{"formula": "trigonal IrCo₄Ag₃", "sg": "P3m1, trigonal", "xc": "r²SCAN", "DOS near E_F (about ±0.2 eV) [states/eV per atom]": 0.694, "electron spin polarization in an energy window around E_F [%]": -47.76, "maximum site-projected spin moment [μB]": 1.975}